| formula | space group | system | functional | remark | E_form [eV/atom] |
|---|---|---|---|---|---|
| ScGeSbTe4 | R3m | sheet, 1 layer | r²SCAN+rVV10 | doubtful: it includes the strain energy of another functional's geometry | -0.3 |